First-principles data

r2SCAN predicts that Hg3 S2 Se1 (space group Imm2, No. 44) (carriers: holes, per-atom: 0.1) has a r2SCAN superconducting transition temperature at a doping of 0.1 holes per atom of 0.0 K, a r2SCAN superconducting transition temperature from anisotropic theory with 0.1 holes per atom of 0.0 K, a r2SCAN electron-phonon coupling constant λ at a doping of 0.1 holes per atom of 0.21 and a r2SCAN logarithmically averaged phonon energy ħω_log at a doping of 0.1 holes per atom of 6.2 meV.
r2SCAN gives Ca2 Sb2 Te5 (space group P3̄m1, No. 164) (carriers: holes, per-atom: 0.1) a r2SCAN superconducting transition temperature at a doping of 0.1 holes per atom of 0.8 K, a r2SCAN superconducting transition temperature from anisotropic theory with 0.1 holes per atom of 0.9 K, a r2SCAN electron-phonon coupling constant λ at a doping of 0.1 holes per atom of 0.50 and a r2SCAN logarithmically averaged phonon energy ħω_log at a doping of 0.1 holes per atom of 6.9 meV.